Simulation summary

| formula | system | functional | remark | energy change on adsorption of the intact molecule (negative if bound) [eV] |
|---|---|---|---|---|
| pristine W(110) | H2O adsorbed on a full inhibitor layer of acetic acid (bound by AcOH → C2H3O2* + ½ H2; 7.4 per nm²), slab cell with a surface area of 1.48 nm² | r2SCAN+rVV10 | this method missed its lab check on layers' densities and losses | -0.33 |
| bare Cu(111) | tetrakis(dimethylamido)hafnium adsorbed on a full inhibitor layer of butylamine (bound by BuNH2 → C4H10N* + ½ H2; 6.1 per nm²), 1.48 nm² cell | rev-vdW-DF2//r2SCAN+rVV10 | not checked against measurements | -0.41 |
| H-terminated Si₀.₅Ge₀.₅(100)-(2×1) (one H per dimer atom) | methylsilane adsorbed, slab cell with a surface area of 1.22 nm² | ωB97M-V//r2SCAN+rVV10 | not checked against measurements; one random arrangement of the alloy | -0.34 |
| a-HfO₂ with an OH site density of 6.7 sites/nm² | HfCl4 adsorbed on a full inhibitor layer of bis(dimethylamino)dimethylsilane (bound by SiMe2(NMe2)2 + H* → SiC4H12N* + C2H7N; 1.7 per nm²), less one molecule per cell,, slab cell with a surface area of 1.19 nm² | HSE06-D3(BJ)//r2SCAN+rVV10 | not checked against measurements; one patch of a glass that a learned potential made | -2.46 |
| bare Co(0001) | bis(cyclopentadienyl)cobalt adsorbed on a full inhibitor layer of acetylacetone (enol) (bound by Hacac → C5H7O2* + ½ H2; 2.7 per nm²), 1.47 nm² cell | optB88-vdW//r2SCAN+rVV10 | not checked against measurements | -0.77 |
| β-Si3N4(0001) with 6.0 OH and 6.0 NH per nm², carrying the product of O-H* + MoO2(acac)2 → O-MoO2(acac)* + Hacac | H2 adsorbed, slab cell with a surface area of 1.50 nm² | rev-vdW-DF2//r2SCAN+rVV10 | not checked against measurements; the slab has a lower form | -0.04 |
| a-SiO₂ with an OH site density of 4.1 sites/nm² | (ethylcyclopentadienyl)(pyrrolyl)ruthenium adsorbed on a full inhibitor layer of acetic acid (bound by AcOH + OH* → C2H3O2* + H2O; 3.4 per nm²), less one molecule per cell,, slab cell with a surface area of 1.45 nm² | r2SCAN+rVV10 | not checked against measurements; one patch of a glass that a learned potential made; the slab has a lower form | -1.02 |
| pristine Mo(110) | (ethylcyclopentadienyl)(pyrrolyl)ruthenium adsorbed, slab cell with a surface area of 1.12 nm² | rev-vdW-DF2//r2SCAN+rVV10 | this method missed its lab check on desorption; the adsorbed molecule has a nearly broken bond | -4.16 |